DFT results

| Crystal | Case | Method | Remark | As 3d binding-energy shift from the defect-free crystal in the initial-state approximation (average of 2 atoms 5.1 Å from the defect center) [eV] | As 3d EB(defective) − EB(pristine) in the initial-state picture for an atom 5.3 Å from the defect centre [eV] | As 3d EB(defective) − EB(pristine) in the initial-state picture for an atom 5.9 Å from the defect centre [eV] | As 3d EB(defective) − EB(pristine) in the initial-state picture for an atom 6.1 Å from the defect centre [eV] |
|---|---|---|---|---|---|---|---|
| GaAs | As vacancy next to a substitutional N impurity at the As site, charge state -1 | DFT-r2SCAN | such values missed their lab check; one k-point can split like atoms by about 0.3 eV | -0.17 | -0.34 | -0.17 | -0.31 |